Computed values

Crystal & Symmetry & System & Functional & Calculated band-gap energy [eV] \\
\hline
Hg2Cd4Se2TeS3 & No. 5 & at p = 2 GPa & DFT-HSE06 & 1.15 \\
ZrNbVW & F-43m & on the lattice of TiNbVW & DFT-HSE06 & 0.00 \\